formula & symmetry & functional & remark & formation energy per atom [eV atom⁻¹] \\
\hline
Mo3WPt8 & C2/m & r²SCAN & - & -0.38 \\
Bi2 Si1 Sn1 Te6 & P31m, No. 157 & PET-OMat-S (machine-learned potential) & doubtful: it includes the strain energy of another functional's geometry & -0.17 \\